Simulation summary

Q: What does r2SCAN give for Sr2Rh5B4 (space group Fmmm)?
A: The ρ is 7.76 g/cc, the energy above the convex hull of competing phases is 1 meV/atom, the energy of cohesion is 5.69 eV/atom and the Fermi-level density of states is 0.41 per eV per atom.

Q: What does r2SCAN give for HfNbInC (space group P-3m1)?
A: The ρ is 9.92 g/cc, the energy above the convex hull of competing phases is 13 meV/atom, the energy of cohesion is 6.37 eV/atom and the Fermi-level density of states is 0.26 per eV per atom.

Task: estimate the r2SCAN result for Cs3Ca2Cl7 (space group I4/mmm).
Answer: ρ 2.96 g/cc, energy above the convex hull of competing phases -1 meV/atom and energy of cohesion 3.84 eV/atom

Task: estimate the r²SCAN+U result for Ni2O(SO4) (space group I4_1/amd).
Answer: ρ 4.36 g/cc and energy above the convex hull of competing phases 73 meV/atom

Task: estimate the r²SCAN+rVV10 result for Tl2HgSnSe4 (space group I-42m).
Answer: ρ 7.76 g/cc, energy above the convex hull of competing phases -14 meV/atom and energy of cohesion 2.90 eV/atom
Measurements on Tl2HgSnSe4 (I-42m) find a density of 7.7871 g/cm³ (tetragonal, X-ray density).

Task: estimate the r²SCAN+U result for Fe2P2O7 (space group P-1).
Answer: ρ 3.85 g/cc and energy above the convex hull of competing phases -16 meV/atom

Q: What does r2SCAN give for Ba5Y3Se8 (space group R-3m)?
A: The ρ is 5.34 g/cc, the energy above the convex hull of competing phases is 46 meV/atom, the energy of cohesion is 4.87 eV/atom and the Fermi-level density of states is 0.36 per eV per atom.

Task: estimate the r2SCAN result for SrCa2O3 (space group P-3m1).
Answer: ρ 4.02 g/cc, energy above the convex hull of competing phases 25 meV/atom and energy of cohesion 5.53 eV/atom

Q: What does r²SCAN+rVV10 give for In2GeI8 (space group C2/m)?
A: The ρ is 4.79 g/cc, the energy above the convex hull of competing phases is 30 meV/atom and the energy of cohesion is 2.41 eV/atom.

Task: estimate the r2SCAN result for Li6NBr3 (space group P21/c).
Answer: ρ 2.77 g/cc, energy above the convex hull of competing phases 17 meV/atom and energy of cohesion 3.05 eV/atom

Task: estimate the r2SCAN result for K2SnO3 (space group Pnma).
Answer: ρ 3.88 g/cc, energy above the convex hull of competing phases -22 meV/atom and energy of cohesion 4.03 eV/atom
Experimentally, K2SnO3 (Pnma) has a density of 3.83 g/cm³ (X-ray density, X-ray diffraction).

Q: What does r²SCAN+rVV10 give for BiInO3 (space group Pnma)?
A: The ρ is 9.08 g/cc, the energy above the convex hull of competing phases is 23 meV/atom and the energy of cohesion is 4.35 eV/atom.